DFT results

non-crystalline InGaZnO₄, O atom (bonded to 1 In, 1 Ga and 1 Zn; 3.72 Å from the defect) at an O vacancy (charge 0; the missing O was bonded to 1 In, 1 Ga and 1 Zn; nearest metals Zn at 1.6 Å, Ga at 1.9 Å, In at 1.9 Å, Ga at 2.6 Å and Ga at 3.0 Å) | r2SCAN (remark: such values missed their lab check; a learned potential made the glass) | ¹⁷O quadrupolar coupling constant C_Q: 4.23 MHz | electric-field-gradient (EFG) asymmetry η: 0.71
amorphous indium zinc oxide with an atomic In:Zn ratio of 1:1, O atom (bonded to 1 In and 2 Zn; to 2 In and 3 Zn without the defect; 1.60 Å from the defect) at interstitial H (charge -1; as a hydroxyl; nearest metals Zn at 2.3 Å, In at 2.5 Å, In at 2.6 Å, In at 2.8 Å and In at 2.8 Å) | r2SCAN (remark: such values missed their lab check; a learned potential made the glass; metals trap two of the electrons, and in HSE06 such forms are almost never as stable as charge +1; includes a lasting rearrangement of the glass; the sign means little, as η is near 1) | ¹⁷O quadrupolar coupling constant C_Q: -4.18 MHz | electric-field-gradient (EFG) asymmetry η: 0.92